DFT results

HSE06 hybrid DFT run on Ba4SrSn5O15 (space group R-3m) finished: theoretical bandgap = 2.6 eV
r2SCAN meta-GGA run on ZnBeS2 (space group Pmn21) finished: m_e* = 0.41 m_0
r2SCAN meta-GGA run on ZrVSn (space group I4/mmm) finished: N(E_F) = 0.36 per eV per atom
r²SCAN+rVV10 run on BaSe2 (barium diselenide) (space group C2/c) finished: m_e* = 0.30 m_0